DFT results

SnRa2O4 (I4/mmm) | a calculation of effective masses (r2SCAN on HSE06's structure, without spin-orbit coupling) | hole mass in the lightest direction: 1.23 mₑ | hole mass in the heaviest direction: 1.97 mₑ | holes' distance to the next band at their edge: 0.79 eV | electrons' least distance to the next band, among the states near their edge: 1.45 eV | holes' least distance to the next band, among the states near their edge: 0.36 eV